Simulation summary

We ran MEAM (force field) on the (001) face of Pt-Cu compound Pt$_{2}$Cu (space group No. 139) (5.6-Å-thick slab) and found that its surface energy is 2.1 J/m².

We ran DFT (r2SCAN) on the (010) face of Co-Pt-Cu compound Co$_{2}$Pt$_{2}$Cu (space group No. 44) (3.6-Å-thick slab) and found that its surface energy is 1.9 J/m².

We ran WC on the (100) face of Ti-Rh-Cu compound TiRhCu$_{2}$ (space group No. 139) (3.6-Å-thick slab) and found that its surface energy is 2.4 J/m².

When the (11$\bar{2}$0) face of Ga$_{2}$Al$_{2}$N$_{3}$P (space group No. 160) (6.5-Å-thick slab) is calculated with DFT (r2SCAN), the surface energy is 1.0 J/m².

We ran DFT-LDA on the (110) face of Hf-Au compound HfAu$_{5}$ (space group No. 12) (14.4-Å-thick slab) (remark: doubtful: it includes the strain energy of another functional's geometry) and found that its surface energy is 2.0 J/m².

When the (11-20) surface of NaO (space group P63/mmc) (7.4 Å film) is calculated with HISS (remark: doubtful: it includes the strain energy of another functional's geometry), the surface energy is 0.7 J/m².

When the (001) face of CsAgS$_{3}$ (cesium silver sulfide) (space group No. 15) (10.3-Å-thick slab) is calculated with MACE-MPA-0 (machine-learned potential), the surface energy is 0.1 J/m².

We ran DFT (r2SCAN) on the (110) face of MnAlSi (manganese aluminum silicide) (space group No. 107) (6.4-Å-thick slab) (remark: doubtful) and found that its surface energy is 1.7 J/m².

When the (010) face of BaScCuSe$_{3}$ (barium scandium copper selenide) (space group No. 11) (4.0-Å-thick slab) is calculated with DFT (PBEsol), the surface energy is 0.5 J/m².

When the (100) face of K$_{4}$H$_{3}$F (space group No. 139) (11.0-Å-thick slab) is calculated with DFT (PBEsol), the surface energy is 0.2 J/m².

We ran DFT (PBEsol) on LaOSe$_2$Te(100) (space group P4/nmm, No. 129) (d$_{slab}$ = 6.2 Å) and found that its surface energy is 0.6 J/m².

When the (100) face of UIrSi$_{3}$ (uranium iridium silicide) (space group No. 107) (8.2-Å-thick slab) is calculated with DFT (PBEsol), the surface energy is 1.6 J/m².